Computed values

B4 Co3 Fe1 (Cm, no. 8) by RPA@PBEsol (remark: doubtful: it includes the strain energy of another functional's geometry) → ΔE_mix vs. Cmcm FeB and Cmcm CoB 16.38 meV/atom